Calculated properties

crystal; space group; system; theory; remark; highest zone-center phonon frequency [cm⁻¹]
Ti4IrCu3; P4mm; -; r²SCAN; without LO-TO splitting; 305
HgF (mercurous fluoride); I4/mmm, no. 139; -; vdW-DF2; without LO-TO splitting; 294
Ti3Rh; Pm-3n, no. 223; -; GGA-PBEsol; without LO-TO splitting; 312
Ca2MgPd2; Immm; +2.4% biaxial strain in the (001) plane; GGA-PBEsol; without LO-TO splitting; 259